r2SCAN run on W-Pt-Rh compound W6PtRh [P4/mmm], -1% uniaxial strain along [001] finished: a = 3.979 Å, unit-cell edge length c = 7.843 Å, ρ_calc = 18.74 g/cc, avg. NN distance rNN = 2.788 Å, shortest center-to-vertex distance in the W coordination polyhedron = 2.783 Å, longest W–neighbour distance in the first coordination sphere = 2.814 Å
r2SCAN run on Pb5ZnSe6 (lead zinc selenide) [C2/m], +3% uniaxial strain along [001] finished: a = 18.75 Å, b-axis lattice constant = 4.285 Å, unit-cell edge length c = 8.901 Å, ρ_calc = 7.629 g/cc, avg. NN distance rNN = 2.804 Å, shortest center-to-vertex distance in the Zn coordination polyhedron = 2.433 Å
HSE06+D3 run on As2SSe2 [R-3m] finished: a = 3.689 Å, unit-cell edge length c = 27.85 Å, ρ_calc = 5.159 g/cc, avg. NN distance rNN = 2.601 Å, shortest center-to-vertex distance in the Se coordination polyhedron = 2.582 Å, longest Se–neighbour distance in the first coordination sphere = 2.582 Å
r2SCAN run on Nb-Ni-Pt compound Nb2NiPt [P2/m], -0.75% biaxial strain in the (001) plane finished: a = 4.889 Å, b-axis lattice constant = 2.739 Å, unit-cell edge length c = 9.018 Å, ρ_calc = 12.09 g/cc, avg. NN distance rNN = 2.664 Å, shortest center-to-vertex distance in the Nb coordination polyhedron = 2.626 Å
HSE06 run on Cu2Ga4S6IBr [P1], at 1.5 GPa finished: a = 6.519 Å, b-axis lattice constant = 7.378 Å, unit-cell edge length c = 7.628 Å, ρ_calc = 4.398 g/cc, avg. NN distance rNN = 2.293 Å, shortest center-to-vertex distance in the Ga coordination polyhedron = 2.258 Å
r2SCAN run on Pd3Se4 (palladium selenide) [C2/m], -1% uniaxial strain along [100] finished: a = 12.73 Å, b-axis lattice constant = 3.847 Å, unit-cell edge length c = 6.405 Å, ρ_calc = 7.671 g/cc, avg. NN distance rNN = 2.548 Å, shortest center-to-vertex distance in the Pd coordination polyhedron = 2.532 Å
rVV10 run on Pb2In2S3Po2 [P-3m1] finished: a = 4.254 Å, unit-cell edge length c = 16.83 Å, ρ_calc = 7.289 g/cc, avg. NN distance rNN = 2.993 Å
HSE06 run on BaAgPO4 [I-4] finished: a = 5.790 Å, unit-cell edge length c = 8.010 Å, ρ_calc = 4.208 g/cc, avg. NN distance rNN = 1.806 Å